Calculated properties

Calculations on a Ga atom (bonded to 4 O; 3.51 Å from the defect) at interstitial H (charge +1; as a hydroxyl; nearest metals Ga at 2.4 Å, Ga at 2.5 Å, Ga at 3.0 Å, Ga at 3.1 Å and Ga at 3.2 Å) in amorphous Ga2O3 with LAK on r2SCAN geometries (remark: such values missed their lab check; a learned potential made the glass) yield a ⁷¹Ga C_Q of 35.8 MHz. Calculations on an ordered monolayer of the aminosilane C12H29NSi (O-H* + R-SiMe2(NMe2) → O-SiMe2R* + HNMe2, R = octyl) on hydroxylated rutile SnO2(110), with 4.7 terminal OH and 4.7 bridging OH per nm² with r2SCAN+rVV10 on rev-vdW-DF2 geometries (remark: not checked against measurements; sensitive to the slab's thickness; a small difference, which magnifies errors) yield a ΔE_rxn per additional molecule for a coverage change from 2.33 to 3.11 nm⁻² (exothermic if negative) of 0.5 eV. Calculations on Mg on Si's site in 4H-SiC (space group P63mc) (4H polytype, charge 0, C3v symmetry, local vibrational mode: the highest of 3, mostly of atoms other than the defect's Mg, in a phonon gap) with RPBE at r2SCAN's lattice (remark: its lab check passed, but had no case like this) yield a vibrational wavenumber in the harmonic approximation using a cell with 96 sites and a single k point of 679 1/cm. With rev-vdW-DF2//r2SCAN+rVV10, we obtain for the reaction B(C2H5)3(g) → B(C2H5)2* + C2H5* (dissociative adsorption; B(C2H5)2 goes to the N rest atom and C2H5 to the Al adatom) at an adatom and the nearest rest atom (bare Al and bare N) on clean AlN(000-1)-2×2 with Al adatoms (1.00 nm² cell) (remark: r2SCAN+rVV10 missed its lab check on barriers) a barrier height referenced to the adsorbed state of 0.47 eV, an apparent barrier referenced to separated reactants of -0.88 eV, a reverse activation barrier E_a(rev) of 1.90 eV and an overall barrier height, largest energy difference between any state and a later, higher one of 0.47 eV. Calculations on a surface Si atom (bonded to 3 N, and to Cl of the adsorbate; 0.4 Å above the adsorbate-free surface's top heavy atom; Si-N 1.70 to 1.73 Å, Si-adsorbate Cl 2.04 Å) beside reacted SiCl4 (split into Cl2Si (on N) and 2 × Cl (on Si)) on clean β-Si3N4(10-10) surface (adsorbed at an areal density of 0.76/nm²) with r2SCAN ΔSCF on r2SCAN+rVV10 geometries (remark: its lab check passed, but had no case like this; other products may be lower) yield an E_B(Si 2p3/2) (adsorbate-free surface E_vac = 0, calibrated to one experimental line) of 107.93 eV, a Si 2p3/2 core-level shift with respect to the substrate line of 0.54 eV, a Si 2p3/2 BE shift from the substrate line (initial-state part only) of 0.42 eV and a final-state component of the Si 2p3/2 CLS (referenced to the substrate line) of 0.12 eV. With r2SCAN+rVV10, we obtain for a gain peak (mostly the antisymmetric deformation of CH3 bonded to C) in the infrared difference spectrum (after less before, reacting groups only, field normal to the surface, 20 cm-1 line width) of the step Ru(dmbd)(CO)3 → Ru(dmbd)(CO)2* + CO* (dmbd = 2,3-dimethylbutadiene) on bare molybdenum (110) substrate (in-plane cell area of 1.1 nm²) (remark: such values missed their lab check in r2SCAN+rVV10; the product may have lower forms) a wave number (harmonic) of 1480 1/cm. With r2SCAN+rVV10, we obtain for the band of the O-H stretch of weakly hydrogen-bonded OH bonded to Si (one mode per cell) at the reacting site after the step O-MoCl4* + H2S → O-MoCl3(SH)* + HCl (earlier: MoCl5 binds at O-H and loses Cl as HCl) on hydroxylated α-cristobalite SiO2(101) (single silanols, 4.9 OH/nm²) (in-plane cell area of 1.6 nm²) (remark: not checked against measurements; the product may have lower forms) an out-of-plane IR intensity per cell of 20 km/mol. With a mean-field microkinetic model on r2SCAN+rVV10//rev-vdW-DF2 (worse than guessing on published processes), we obtain for the thermal TiSi ALD cycle TiI4/purge/SiH3CH3/purge on Si-terminated TiSi(210) (axes b < c < a) (doses: 10 Pa for 2 s then 100 Pa for 10 s, with 5 s purges) (remark: this model missed its lab check; saturation is unsure, as dense layers rebuild the surface; no growth of TiSi, with solid C favoured; that may be false, as this functional puts deposition too far uphill) a net Si GPC at 100 °C of 0.010 atoms/nm², a net Ti GPC at 100 °C of 0.00 atoms/nm², a net Si GPC at 200 °C of 0.00 atoms/nm², a net Ti GPC at 200 °C of 0.00 atoms/nm², a net Si GPC at 300 °C of 0.00 atoms/nm² and a net Ti GPC at 300 °C of 0.00 atoms/nm². With r2SCAN+rVV10, we obtain for polar orthorhombic (Pca21) Hf0.5Zr0.5O2 with C on 1.56% of the anion sites and compensating vacancies on 1.56% of the O sites (stress-free, one quasi-random Hf16Zr16CO62 cell, uniform polarization reversal with the polar and spacer layers swapping roles) (remark: not checked against measurements) a polarization reversal barrier of 47.5 meV per formula unit, an energy offset of the reversed-polarization state from the starting state, without dopant migration of 17.9 meV per formula unit and a spontaneous polarisation along c, taken as half the switched charge of 48.9 μC/cm². Calculations on a single interstitial Y atom in a-Ta75Si25 (relaxed from the largest voids, site-averaged) with r²SCAN (remark: a learned potential made the glass) yield a QTAIM charge of Y at the saddle point of the hop with the smallest migration barrier of 1.15 e, an atomic volume of Y from Bader analysis, saddle point of the easiest hop of 14.7 Å3, an Y magmom at the transition state of the easiest hop of 0 μ_B and a minimum Y–neighbour separation at the saddle point of the most facile hop of 2.62 Å. Calculations on the surface reaction SiF4* → SiF3* + F* on CsCl-type RuSi (110), Ru/Si-terminated, carrying 12.3 F per nm² beforehand (in-plane cell area 0.97 nm²) with optB88-vdW//rev-vdW-DF2 (remark: the same calculation in rev-vdW-DF2 missed its lab check on clean surfaces' barriers; the layer has a lower arrangement that the search missed; the surface itself rearranges; counts from the reactant's rearranged layer; may include a further rebuilding of the surface) yield a TS energy vs. gas-phase reactant of 1.74 eV. Calculations on substitutional W in diamond (carbon) (total magnetic moment 0 μB for q = +2 and 1 μB for q = +1) with HSE yield a charge-state transition level (+2/+1) referenced to the VBM of 0.42 eV and a charge-state transition level (+2/+1) under the CBM of 4.88 eV. With rev-vdW-DF2, we obtain for Co(CH3N(CH3)CH2CHN(CH3)CH3)Cl2(ads) on Co(0001) (remark: some starts fell apart, so it may be short-lived) a shortest Co-Co bond length at the adsorbate/surface interface of 2.19 Å, a minimum adsorbate–surface C–Co distance of 2.05 Å, a minimum adsorbate–surface N–Co distance of 2.17 Å, a minimum adsorbate–surface Cl–Co distance of 2.35 Å, an intramolecular Co–N bond length of the adsorbed species of 2.12 Å and a maximum C-N bond length within the adsorbate of 1.54 Å. Calculations on AlAs (F-43m) with Si on 3.12% of the As sites (6.8×10²⁰ cm⁻³) (periodic array of neutral dopants, at the undoped r2SCAN lattice) with r²SCAN (remark: the same calculation in HSE06 missed its lab check) yield a Δm*_opt/m*_opt due to SOC (undoped host, rigid bands, same p) of 25 %. Calculations on a Rh substitutional on Nb in B-niobia with DD-RSH-CAM yield a shortest Rh–O separation, defect charge +2 of 1.75 Å, an off-centre displacement of the Rh atom at charge +2 of 0.28 Å, a shortest Rh–O separation, defect charge +1 of 1.74 Å, an off-centre displacement of the Rh atom at charge +1 of 0.26 Å, a shortest Rh–O separation, defect charge 0 of 1.74 Å and an off-centre displacement of the Rh atom at charge 0 of 0.22 Å. Calculations on hydrolytic cleavage of the tungsten–oxygen bond of the WO3 model compound WO2(OH)-OWO2OH by H2O in an aqueous medium (hydrolysis route, +1 explicit H2O, neat water) with LC-ωPBE-D3(BJ)/SMD//B3LYP-D4 (remark: this method missed its lab check; the change with temperature is unreliable; the metal has fewer neighbors than in many solids, so may react far more easily than its film; the metal may hold too few waters; ωB97M-V's barriers on metals are below measured ones; forms with a further bridge, which can be much lower, were left out) yield a base-10 logarithm of the per-bond Eyring rate (s⁻¹) in neat water at 80 °C of 7.2 and a base-10 logarithm of the per-bond Eyring rate (s⁻¹) in neat water at 160 °C of 8.0.